First-principles data

With RPBE on r2SCAN+rVV10 geometries, we obtain for one Ag atom on free-standing monolayer h-BN with a four-atom hole (one B and its three neighbours) (remark: not checked against measurements; leaving the opening costs more; this method shows no barrier at that structure) a barrier to cross the sheet from its most stable binding site of -0.10 eV. Calculations on single Ni atom on a pristine 2D GaSe sheet, one monolayer thick and freestanding with HSE06+rVV10 on r2SCAN+rVV10 geometries (remark: not checked against measurements) yield a barrier to cross the sheet from its most stable binding site of 1.49 eV. Calculations on single V atom on a pristine 2D GaS sheet, one monolayer thick and freestanding with r2SCAN+rVV10 (remark: not checked against measurements; assumes that the spin changes freely) yield a barrier to cross the sheet from its most stable binding site of 1.55 eV. With RPBE on r2SCAN+rVV10 geometries, we obtain for single Ta atom on freestanding GaS monolayer with one S vacancy in the top S layer (remark: not checked against measurements; the top is a crossing of two electronic states; assumes that the spin changes freely) a barrier to cross the sheet from its most stable binding site of 3.78 eV. Calculations on Sr single atom + V_S(top) in free-standing 1T-SnS2 monolayer with r2SCAN+rVV10 (remark: not checked against measurements; the highest hop lies on one face, not in the crossing) yield a barrier to cross the sheet from its most stable binding site of 1.96 eV. Calculations on W adatom on free-standing single-layer 1H-MoS2 with a 21.8° tilt boundary of 5- and 7-fold rings containing Mo-Mo bonds with HSE06+rVV10 on r2SCAN+rVV10 geometries (remark: not checked against measurements; leaving the opening costs more) yield a barrier to cross the sheet from its most stable binding site of 0.99 eV. Calculations on single Co atom on freestanding InSe monolayer with one Se vacancy in the top Se layer with rev-vdW-DF2 on r2SCAN+rVV10 geometries (remark: not checked against measurements) yield a barrier to cross the sheet from its most stable binding site of 2.01 eV. With RPBE on r2SCAN+rVV10 geometries, we obtain for one Hf atom on free-standing monolayer 1T-PtSe2 with two Se vacancies, one in each face and as close as they can be (remark: not checked against measurements; a lower state that displaces an atom of the sheet isn't counted) a barrier to cross the sheet from its most stable binding site of 1.41 eV. With r2SCAN+rVV10, we obtain for Ta single atom + 21.8° 5/7 tilt GB (N-N bonds) in free-standing h-BN monolayer (remark: not checked against measurements) a barrier to cross the sheet from its most stable binding site of 4.82 eV. Calculations on one Pt atom on free-standing monolayer 1H-MoTe2 with O in place of one Te of the upper face with HSE06+rVV10 on r2SCAN+rVV10 geometries (remark: not checked against measurements) yield a barrier to cross the sheet from its most stable binding site of 1.51 eV. Calculations on one Ni atom on free-standing monolayer InSe with one Se vacancy in the upper face with RPBE on r2SCAN+rVV10 geometries (remark: not checked against measurements) yield a barrier to cross the sheet from its most stable binding site of 2.13 eV. With rev-vdW-DF2 on r2SCAN+rVV10 geometries, we obtain for one Re atom on free-standing pristine monolayer 1H-WS2 (remark: not checked against measurements; assumes that the spin changes freely; a lower state that displaces an atom of the sheet isn't counted) a barrier to cross the sheet from its most stable binding site of 2.48 eV. With RPBE on r2SCAN+rVV10 geometries, we obtain for one Mo atom on free-standing monolayer 1H-MoTe2 with O in place of one Te of the upper face (remark: not checked against measurements) a barrier to cross the sheet from its most stable binding site of 3.51 eV. With r2SCAN+rVV10, we obtain for a single Zr adatom on freestanding monolayer graphene with a divacancy edged by 4 alternating N and O dopants (remark: not checked against measurements; assumes that the spin changes freely; leaving the opening costs more) a barrier to cross the sheet from its most stable binding site of 2.98 eV. With HSE06+rVV10 on r2SCAN+rVV10 geometries, we obtain for one Ir atom on free-standing pristine monolayer 1H-MoS2, at 4% biaxial tension (remark: not checked against measurements) a barrier to cross the sheet from its most stable binding site of 1.34 eV. Calculations on one Mo atom on free-standing pristine monolayer 1H-MoS2, at 4% biaxial tension with RPBE on r2SCAN+rVV10 geometries (remark: not checked against measurements; may not be converged; assumes that the spin changes freely) yield a barrier to cross the sheet from its most stable binding site of 1.71 eV.